Within PET-OMAD-S (machine-learned potential), Cl substituting for S (site 1 of 2) in Y4CS3 (I4/mmm) (1 in 12) is found to have a ΔE_sub of 1.00 eV.